Q: What does DFT-LDA give for TlInCo4 (P-6m2) (at 2 GPa)?
A: The density of states N(E) averaged over approximately EF ± 0.2 eV is 1.791 states/eV per atom, the spin polarisation near the Fermi level is -66.62 % and the largest single-site spin moment (m_max) is 1.274 Bohr magnetons.

Q: What does RPBE give for NiCo2Fe (P4/mmm)?
A: The density of states N(E) averaged over approximately EF ± 0.2 eV is 0.856 states/eV per atom, the spin polarisation near the Fermi level is -58.23 % and the largest single-site spin moment (m_max) is 2.537 Bohr magnetons.

Task: estimate the DFT (PBEsol) result for Sn2Cu3Ni3 (R3m) (at 3 GPa).
Answer: density of states N(E) averaged over approximately EF ± 0.2 eV 0.442 states/eV per atom

Task: estimate the DFT (PBE) result for L12 Pd3Pt (on the lattice of MnPd3).
Answer: density of states N(E) averaged over approximately EF ± 0.2 eV 1.950 states/eV per atom and average electron speed at the Fermi level 2.694 10⁵ m/s

Task: estimate the rSCAN result for TaNiAl2 (I-4m2) (+2% uniaxial strain along [110]).
Answer: density of states N(E) averaged over approximately EF ± 0.2 eV 0.719 states/eV per atom and average electron speed at the Fermi level 3.306 10⁵ m/s

Q: What does DFT-LDA give for WGe2 (I4/mmm)?
A: The density of states N(E) averaged over approximately EF ± 0.2 eV is 0.315 states/eV per atom and the average electron speed at the Fermi level is 4.612 10⁵ m/s.

Task: estimate the PBE+D3(BJ) result for Zn2SbBr (P3m1) (+3% uniaxial strain along [1-100], other dimensions held).
Answer: density of states N(E) averaged over approximately EF ± 0.2 eV 0.130 states/eV per atom, elastic strain energy 1.973 meV per atom and uniaxial stress (tension positive) 0.871 GPa

Task: estimate the DFT (PBEsol) result for TiHfN (Cmmm) (-1.5% uniaxial strain along [100], other dimensions held).
Answer: density of states N(E) averaged over approximately EF ± 0.2 eV 0.453 states/eV per atom, elastic strain energy 3.918 meV per atom and uniaxial stress (tension positive) -6.122 GPa

Task: estimate the BLYP result for AgNiY2Mg (Cmmm) (+1.5% biaxial strain in the (100) plane) (remark: doubtful).
Answer: density of states N(E) averaged over approximately EF ± 0.2 eV 0.776 states/eV per atom

Q: What does SCAN give for Ga4C (P-43m) (at 6 GPa)?
A: The density of states N(E) averaged over approximately EF ± 0.2 eV is 0.291 states/eV per atom.

Q: What does DFT (PBE) give for rock-salt ZrN (Fm-3m)?
A: The density of states N(E) averaged over approximately EF ± 0.2 eV is 0.339 states/eV per atom and the average electron speed at the Fermi level is 10.06 10⁵ m/s.

Task: estimate the DFT (PBEsol) result for Pb3Si5 (Amm2) (on the lattice of Sn3Si5).
Answer: density of states N(E) averaged over approximately EF ± 0.2 eV 0.170 states/eV per atom

Q: What does DFT-LDA give for WSiC2 (P6_3mc)?
A: The density of states N(E) averaged over approximately EF ± 0.2 eV is 0.358 states/eV per atom.

Q: What does BLYP give for NbOsO4 (Cmmm) (+2% uniaxial strain along [100], other dimensions held)?
A: The density of states N(E) averaged over approximately EF ± 0.2 eV is 0.547 states/eV per atom.

Q: What does DFT-LDA give for TaYSe4 (P-4m2) (remark: doubtful)?
A: The density of states N(E) averaged over approximately EF ± 0.2 eV is 0.187 states/eV per atom.

Task: estimate the r²SCAN+rVV10 result for Co2PdNi (Pmmm).
Answer: density of states N(E) averaged over approximately EF ± 0.2 eV 0.864 states/eV per atom, average electron speed at the Fermi level 3.311 10⁵ m/s, spin polarisation near the Fermi level -69.28 % and largest single-site spin moment (m_max) 2.050 Bohr magnetons